## ordered Ga0.25Al0.75P [P-43m]
r2SCAN with the gap of HSE06, with independent particles results
highest principal refractive index n_max (1550 nm): 2.79

## InGa2N3 [Cmc21]
r2SCAN with the gap of HSE06, with independent particles results
highest principal refractive index n_max (1550 nm): 2.38